At the WC level, Mn2Al5Cd7 in C2, #5 (remark: doubtful: it includes the strain energy of another functional's geometry) shows an E_form of 0.07 eV atom⁻¹.